Computed values

Formula; Space group; Method; Remark; Formation energy [eV per atom]
HgCd2ZnTe4; I-4; r2SCAN+D3(BJ); doubtful: it includes the strain energy of another functional's geometry; -0.43
KAg2; Imma; DFT-HSE06; -; 0.09
HfSiCSn; R3m, #160; AM05; -; 0.52
Sr2CdBiSb; Cmc21; PET-OMat-S (machine-learned potential); -; -0.77